First-principles data

the aqueous cleavage of the Ge-O bond of Ge(OH)3-OGe(OH)3 (a cluster model of GeO2) by OH⁻, 1 further explicit water, etchant at 1 mol/L, associative path | ωB97M-V/C-PCM//B3LYP-D4 (remark: this method missed its lab check; with so few waters the separated reactants lie too high, so the etchant seems too reactive) | Gibbs energy of the reactant complex relative to the separated reactants (25 °C) -69.6 kJ/mol | Gibbs energy of the first transition state relative to the separated reactants (Ge-O forms and H transfer, 25 °C) -48.0 kJ/mol | Gibbs energy of the intermediate relative to the separated reactants (adduct, 25 °C) -86.7 kJ/mol | Gibbs energy of the second transition state relative to the separated reactants (Ge-O breaks, 25 °C) -47.2 kJ/mol | Gibbs energy of the product complex relative to the separated reactants (25 °C) -75.2 kJ/mol
clean α-Al2O3(0001), C atom (bonded to 2 H, N and C) of intact adsorbed HNEtMe, coverage = 0.73/nm2 | r²SCAN ΔSCF on r²SCAN+rVV10 geometries (remark: not checked against measurements) | core-level C 1s binding-energy shift (relative to C bonded to 2 H, N and C in gaseous HNEtMe) 0.33 eV | initial-state part of the C 1s shift (relative to C bonded to 2 H, N and C in gaseous HNEtMe) 1.23 eV | final-state (screening) part of the C 1s shift (relative to C bonded to 2 H, N and C in gaseous HNEtMe) -0.90 eV